According to DFT-r2SCAN, a (01-12)-oriented As6O24SrZr4 surface in R-3 (As termination above O) has an outer atoms move out from slab middle (As) of -1.18 Å.
According to DFT-r2SCAN, a (110)-oriented L12 CuNi3 surface (a half layer of Ni termination above NiCu) has an outer atoms move out from slab middle (Ni) of -0.16 Å.
At the DFT-r2SCAN level, a (001)-oriented Ir2NbTi surface in P4/mmm (a half layer of Ti termination above Ir) shows an outer atoms move out from slab middle (Ti) of -0.32 Å.
At the DFT-r2SCAN level, the (010) surface of CaNb2O6 in C2/m (ending in CaNb2O6 over CaNb2O6) shows an outer atoms move out from slab middle (Ca) of -0.23 Å and an outer atoms move out from slab middle (Nb) of -0.09 Å.
At the DFT-r2SCAN level, a (01-12)-oriented rhombohedral K2O3Sn2 surface (a half layer of K2O termination above Sn2O2) shows an outer atoms move out from slab middle (K) of -0.11 Å and an outer atoms move out from slab middle (O) of -0.11 Å.
According to DFT-r2SCAN, a (0001)-oriented CHf2N surface in R-3m (a half layer of N termination above Hf) has an outer atoms move out from slab middle (N) of -0.31 Å.
At the DFT-r2SCAN level, the (101) surface of Sc4HfAg3 in P4/mmm (ending in half a plane of Ag over Sc and Ag) shows an outer atoms move out from slab middle (Ag) of 0.00 Å.
At the DFT-r2SCAN level, the (10-11) surface of AgInSe2 in R-3m (ending in half a plane of Ag over Se) shows an outer atoms move out from slab middle (Ag) of -1.02 Å.
At the DFT-r2SCAN level, a (001)-oriented surface of umangite (Cu3Se2) (Se termination above Cu) shows an outer atoms move out from slab middle (Se) of 0.11 Å.
According to r2SCAN+rVV10, the (010) surface of Ba2SrSb2 in P21/c (ending in Ba over Ba and Sr) has an outer atoms move out from slab middle (Ba) of -0.77 Å.
At the r2SCAN+rVV10 level, the (101) surface of C8HN4O2Rb in P21/c (ending in OH (out of C3OH) over CN (out of CN2), half a plane of Rb2C8O2N2, N (out of CN2), 3 C (out of C3OH) and N) shows an outer atoms move out from slab middle (O) of 0.02 Å and an outer atoms move out from slab middle (H) of -0.07 Å.
According to DFT-r2SCAN, a (111)-oriented L12 NbZn3 surface (NbZn3 termination above NbZn3) has an outer atoms move out from slab middle (Nb) of -0.06 Å and an outer atoms move out from slab middle (Zn) of -0.01 Å.
At the DFT-r2SCAN level, a (10-12)-oriented BiFeIrO6 surface in P-31c (O termination above O, O and O) shows an outer atoms move out from slab middle (O) of -0.01 Å.
According to DFT-r2SCAN, the (10-1) surface of AgSbSO2F6 in P21/c (ending in 4 F over F) has an outer atoms move out from slab middle (F) of -0.08 Å.
According to DFT-r2SCAN, a (211)-oriented cubic perovskite LaO3Ti surface (a half layer of O termination above LaTiO) has an outer atoms move out from slab middle (O) of 0.33 Å.
According to DFT-r2SCAN, the (112) surface of Ba2CuWO6 in I4/mmm (ending in half a plane of O over O) has an outer atoms move out from slab middle (O) of -0.12 Å.